Crystal; Symmetry; System; Theory; Remark; Electron affinity [eV]
Sr3SiO(001); Pnma, No. 62; 3.5 Å thick layer; PBEsol; -; 2.41
MgCd2Hg2Te5(010); Imm2, No. 44; 6.9 Å thick layer; PBEsol; -; 3.95
RbScS2(11-20); R-3m, No. 166; 7.6 Å thick layer; r2SCAN; -; 2.17
Sc2Te3(010); C2/m, No. 12; 12.2 Å thick layer; PBEsol; -; 4.42
CdZnSSe(100); Pmn21, No. 31; 6.1 Å thick layer; HSE06; -; 3.52
BaAu2SnS4(010); I222, No. 23; 11.5 Å thick layer; PBEsol+D3(BJ); -; 4.41
Ba2CuP2O8; -; (001) film, about 13 Å thick, with Se for the outermost O; PBEsol; -; 5.89
BaAgP(11-20); P63/mmc, No. 194; 8.9 Å thick layer; HSE06; -; 2.40
ZnSnSbBi(11-20); R3m, No. 160; 9.1 Å thick layer; r2SCAN; -; 4.39
MgF2; Pbcn; (010) surface, 5.6 Å film; r2SCAN; -; 1.76
SnGe2Si2(100); C2/m, No. 12; 10.1-Å-thick slab passivated with hydrogen; N12; -; 3.50
ScGe2Sb3Te8; Cm, No. 8; isolated sheet, 1 monolayer; r2SCAN; doubtful; 4.53
Li2UBr6; P-31c; sheet, 1 layer; LDA+U; not the ground state; 4.98
CaMoO4(110); I41/amd, No. 141; 7.8 Å thick layer; r2SCAN; -; 3.85
SnGeS2Se2; Cm, No. 8; isolated sheet, 2-layer slab; LDA; doubtful; 5.44
BaZrN2(100); P4/nmm, No. 129; 6.2 Å thick layer; HSE06; -; 1.33
CuAlSeTe(010); Cc, No. 9; 12.2 Å thick layer; HISS; -; 3.69
Ga4N2PAs(010); Cm, No. 8; 3.5 Å thick layer; r2SCAN+D4; -; 3.07
PbSnSSe(010); Cm, No. 8; 18.8 Å thick layer; LDA; -; 4.05
WTe2; P-6m2, No. 187; isolated sheet, 2-layer slab; HISS; -; 3.55
Mg2CdZnSe4(11-20); P3m1, No. 156; 10.4 Å thick layer; r2SCAN; -; 3.58
In8Te2Se3S3; Cm, No. 8; isolated sheet, 1 monolayer; LDA; doubtful; 4.35
Cs2TeCl4Br2(100); I4/mmm, No. 139; 15.1 Å thick layer; PBEsol; -; 4.00
MgTl2SiTe4; I-42m; (100) surface, 4.2 Å film; r2SCAN+SOC; -; 4.46